Simulation summary

Calculations on a (100)-oriented surface of Hf₂Mo₂CN [Cmmm] (slab thickness = 10.4 Å) with PBEsol yield a density of states within about 0.2 eV of the Fermi energy of 0.818 states/eV per atom.